DFT results

According to r²SCAN, GeV2O6 [P4_2/mnm] has a bulk modulus B_0 of 261 GPa.
According to r²SCAN, Cr2V3S4 [Cm] has a bulk modulus B_0 of 59 GPa.
According to r²SCAN, BaCoO2 [C2] has a bulk modulus B_0 of 79 GPa.
At the r²SCAN level, CoRh3Zn4 [Im-3m] shows a bulk modulus B_0 of 178 GPa.
At the r2SCAN+U level, Mg2Mo3O8 [P63mc] shows a bulk modulus B_0 of 179 GPa.
At the r²SCAN level, Co2MnO5(OH) [Pmn2_1] shows a bulk modulus B_0 of 222 GPa.
At the r²SCAN level, V3GeH [P42/mmc] shows a bulk modulus B_0 of 196 GPa.
At the r2SCAN+U level, Mn6W2O9 [P-31m] shows a bulk modulus B_0 of 144 GPa.
At the r2SCAN+U level, Mn4O5(OH)3 [Cm] shows a bulk modulus B_0 of 134 GPa.
According to r²SCAN, ScTh3P2O3N [Imm2] has a bulk modulus B_0 of 116 GPa.
According to r2SCAN+rVV10, Ag2ZnGeTe4 [I-42m] has a bulk modulus B_0 of 48 GPa.
At the r²SCAN level, RhOF [Pmn2_1] shows a bulk modulus B_0 of 158 GPa.
At the GGA-PBEsol level, TaMoMn4Al2 [P4/mmm] shows a bulk modulus B_0 of 229 GPa.
At the r2SCAN+D4 level, FeV3S4Cl4 [Cc] shows a bulk modulus B_0 of 30 GPa.
According to r²SCAN, BaMgB8 [P4mm] has a bulk modulus B_0 of 145 GPa.
According to r2SCAN+rVV10, Na11BiSn4O16 [P2] has a bulk modulus B_0 of 90 GPa.